First-principles data

A15 Nb₃Ge, (100) face, outermost layer half a plane of Nb, subsurface Nb₂Ge; r²SCAN; work function: 3.75 eV
Ir₂BaSi₂ in P2₁/c, dilute limit of Zn doping; r²SCAN (remark: it replaces Si; with a chemical potential of -1.85 eV for the replaced atom); heat of solution from its element: -0.20 eV
Cu2GeSeS2 in Imm2, (010) surface, ending in Cu over S; r²SCAN; tensile surface stress averaged over directions: -0.7 N/m
alpha-TiNBr in Pmmn, N vacancy, in equilibrium with the phases into which the crystal would decompose; r2SCAN+rVV10 with HSE06 band edges (remark: further charges may be stable); formation energy with Fermi level at valence band top (charge +3): -2.25 eV